Relaxed structures from a DFT study of CdTe (F-43m); in uniaxial strain normal to (110)

They can include metastable forms, forms that only their symmetry keeps from distorting, and reference structures, such as a clean host or a free molecule. Many lattices were held, and may come from another functional.

The crystal (CdTe), relaxed in r2SCAN with its uniaxial tensile strain held at 1.2% and no other strain:
{"group": "Imm2", "cell": {"a": 4.634, "b": 4.69, "c": 6.554}, "sites": [["Cd", "2b", 0, 0.5, 0.9989], ["Te", "2a", 0, 0, 0.7511]]}

The crystal (CdTe), relaxed in r2SCAN with its uniaxial tensile strain held at 3% and no other strain:
{"group": "Imm2", "cell": {"a": 4.634, "b": 4.773, "c": 6.554}, "sites": [["Cd", "2a", 0, 0, 0.9971], ["Te", "2b", 0, 0.5, 0.7529]]}

The crystal (CdTe), relaxed in r2SCAN with its uniaxial tensile strain held at 6% and no other strain:
{"group": "Imm2", "cell": {"a": 4.634, "b": 4.912, "c": 6.554}, "sites": [["Cd", "2a", 0, 0, 0.9951], ["Te", "2b", 0, 0.5, 0.7549]]}

The crystal (CdTe), relaxed in r2SCAN with its uniaxial tensile strain held at 9% and no other strain:
{"group": "Imm2", "cell": {"a": 4.634, "b": 5.051, "c": 6.554}, "sites": [["Cd", "2a", 0, 0, 0.9938], ["Te", "2b", 0, 0.5, 0.7562]]}

The crystal (CdTe), relaxed in r2SCAN with its uniaxial tensile strain held at 12% and no other strain:
{"group": "Imm2", "cell": {"a": 4.634, "b": 5.19, "c": 6.554}, "sites": [["Cd", "2b", 0, 0.5, 0.9931], ["Te", "2a", 0, 0, 0.7569]]}

The crystal (CdTe), relaxed in r2SCAN with its uniaxial tensile strain held at 15% and no other strain:
{"group": "Imm2", "cell": {"a": 4.634, "b": 5.329, "c": 6.554}, "sites": [["Cd", "2b", 0, 0.5, 0.9935], ["Te", "2a", 0, 0, 0.7565]]}

The crystal (CdTe), relaxed in r2SCAN with its uniaxial tensile strain held at 18% and no other strain:
{"group": "Imm2", "cell": {"a": 4.634, "b": 5.468, "c": 6.554}, "sites": [["Cd", "2b", 0, 0.5, 0.9944], ["Te", "2a", 0, 0, 0.7556]]}

The crystal (CdTe), relaxed in r2SCAN with its uniaxial tensile strain held at 24% and no other strain:
{"group": "Imm2", "cell": {"a": 4.634, "b": 5.746, "c": 6.554}, "sites": [["Cd", "2b", 0, 0.5, 0.9981], ["Te", "2a", 0, 0, 0.7519]]}

The crystal (CdTe), relaxed in r2SCAN with its uniaxial tensile strain held at 27% and no other strain:
{"group": "Imm2", "cell": {"a": 4.634, "b": 5.885, "c": 6.554}, "sites": [["Cd", "2a", 0, 0, 0.0006], ["Te", "2b", 0, 0.5, 0.7494]]}

The crystal (CdTe), relaxed in r2SCAN with its uniaxial tensile strain held at 21% and no other strain:
{"group": "Imm2", "cell": {"a": 4.634, "b": 5.607, "c": 6.554}, "sites": [["Cd", "2b", 0, 0.5, 0.9959], ["Te", "2a", 0, 0, 0.7541]]}

The crystal (CdTe), relaxed in PBEsol with its uniaxial tensile strain held at 1.2% and no other strain:
{"group": "Imm2", "cell": {"a": 4.588, "b": 4.643, "c": 6.489}, "sites": [["Cd", "2a", 0, 0, 0.9988], ["Te", "2b", 0, 0.5, 0.7512]]}

The crystal (CdTe), relaxed in PBEsol with its uniaxial tensile strain held at 3% and no other strain:
{"group": "Imm2", "cell": {"a": 4.588, "b": 4.726, "c": 6.489}, "sites": [["Cd", "2a", 0, 0, 0.9971], ["Te", "2b", 0, 0.5, 0.7529]]}

The crystal (CdTe), relaxed in PBEsol with its uniaxial tensile strain held at 6% and no other strain:
{"group": "Imm2", "cell": {"a": 4.588, "b": 4.864, "c": 6.489}, "sites": [["Cd", "2b", 0, 0.5, 0.995], ["Te", "2a", 0, 0, 0.755]]}

The crystal (CdTe), relaxed in PBEsol with its uniaxial tensile strain held at 9% and no other strain:
{"group": "Imm2", "cell": {"a": 4.588, "b": 5.001, "c": 6.489}, "sites": [["Cd", "2b", 0, 0.5, 0.9935], ["Te", "2a", 0, 0, 0.7565]]}

The crystal (CdTe), relaxed in PBEsol with its uniaxial tensile strain held at 12% and no other strain:
{"group": "Imm2", "cell": {"a": 4.588, "b": 5.139, "c": 6.489}, "sites": [["Cd", "2a", 0, 0, 0.9927], ["Te", "2b", 0, 0.5, 0.7573]]}

The crystal (CdTe), relaxed in PBEsol with its uniaxial tensile strain held at 15% and no other strain:
{"group": "Imm2", "cell": {"a": 4.588, "b": 5.277, "c": 6.489}, "sites": [["Cd", "2a", 0, 0, 0.9925], ["Te", "2b", 0, 0.5, 0.7575]]}

The crystal (CdTe), relaxed in PBEsol with its uniaxial tensile strain held at 18% and no other strain:
{"group": "Imm2", "cell": {"a": 4.588, "b": 5.414, "c": 6.489}, "sites": [["Cd", "2a", 0, 0, 0.9934], ["Te", "2b", 0, 0.5, 0.7566]]}

The crystal (CdTe), relaxed in PBEsol with its uniaxial tensile strain held at 24% and no other strain:
{"group": "Imm2", "cell": {"a": 4.588, "b": 5.69, "c": 6.489}, "sites": [["Cd", "2b", 0, 0.5, 0.9965], ["Te", "2a", 0, 0, 0.7535]]}

The crystal (CdTe), relaxed in PBEsol with its uniaxial tensile strain held at 27% and no other strain:
{"group": "Imm2", "cell": {"a": 4.588, "b": 5.827, "c": 6.489}, "sites": [["Cd", "2a", 0, 0, 0.9986], ["Te", "2b", 0, 0.5, 0.7514]]}

The crystal (CdTe), relaxed in PBEsol with its uniaxial tensile strain held at 21% and no other strain:
{"group": "Imm2", "cell": {"a": 4.588, "b": 5.552, "c": 6.489}, "sites": [["Cd", "2b", 0, 0.5, 0.9946], ["Te", "2a", 0, 0, 0.7554]]}

The crystal (CdTe), relaxed in RPBE with its uniaxial tensile strain held at 1.2% and no other strain:
{"group": "Imm2", "cell": {"a": 4.749, "b": 4.806, "c": 6.717}, "sites": [["Cd", "2b", 0, 0.5, 0.999], ["Te", "2a", 0, 0, 0.751]]}

The crystal (CdTe), relaxed in RPBE with its uniaxial tensile strain held at 3% and no other strain:
{"group": "Imm2", "cell": {"a": 4.749, "b": 4.892, "c": 6.717}, "sites": [["Cd", "2b", 0, 0.5, 0.9978], ["Te", "2a", 0, 0, 0.7522]]}

The crystal (CdTe), relaxed in RPBE with its uniaxial tensile strain held at 6% and no other strain:
{"group": "Imm2", "cell": {"a": 4.749, "b": 5.034, "c": 6.717}, "sites": [["Cd", "2a", 0, 0, 0.9962], ["Te", "2b", 0, 0.5, 0.7538]]}

The crystal (CdTe), relaxed in RPBE with its uniaxial tensile strain held at 9% and no other strain:
{"group": "Imm2", "cell": {"a": 4.749, "b": 5.177, "c": 6.717}, "sites": [["Cd", "2b", 0, 0.5, 0.9955], ["Te", "2a", 0, 0, 0.7545]]}

The crystal (CdTe), relaxed in RPBE with its uniaxial tensile strain held at 12% and no other strain:
{"group": "Imm2", "cell": {"a": 4.749, "b": 5.319, "c": 6.717}, "sites": [["Cd", "2b", 0, 0.5, 0.9957], ["Te", "2a", 0, 0, 0.7543]]}

The crystal (CdTe), relaxed in RPBE with its uniaxial tensile strain held at 15% and no other strain:
{"group": "Imm2", "cell": {"a": 4.749, "b": 5.462, "c": 6.717}, "sites": [["Cd", "2a", 0, 0, 0.9967], ["Te", "2b", 0, 0.5, 0.7533]]}

The crystal (CdTe), relaxed in RPBE with its uniaxial tensile strain held at 21% and no other strain:
{"group": "Imm2", "cell": {"a": 4.749, "b": 5.747, "c": 6.717}, "sites": [["Cd", "2a", 0, 0, 0.0006], ["Te", "2b", 0, 0.5, 0.7494]]}

The crystal (CdTe), relaxed in RPBE with its uniaxial tensile strain held at 24% and no other strain:
{"group": "Imm2", "cell": {"a": 4.749, "b": 5.889, "c": 6.717}, "sites": [["Cd", "2a", 0, 0, 0.0031], ["Te", "2b", 0, 0.5, 0.7469]]}

The crystal (CdTe), relaxed in RPBE with its uniaxial tensile strain held at 18% and no other strain:
{"group": "Imm2", "cell": {"a": 4.749, "b": 5.604, "c": 6.717}, "sites": [["Cd", "2b", 0, 0.5, 0.9983], ["Te", "2a", 0, 0, 0.7517]]}
